Simulation summary

compound, space group, case, theory, electronic DOS in a window of about ±0.2 eV centered on the Fermi energy [states/eV per atom]
epsilon-Ti2N, P42/mnm, "-4.5% uniaxial strain along [001], other dimensions held", WC, 0.471
MgIr2Pb2, "Pmmn, No. 59", -, rev-vdW-DF2, 0.446
AuAg2Sn4, "C2/m, No. 12", "+3% biaxial strain in (001), no Poisson relaxation", vdW-DF2, 0.427
TiWNiAl5, "P2, No. 3", uniaxially strained by +3% along [010], rSCAN, 0.603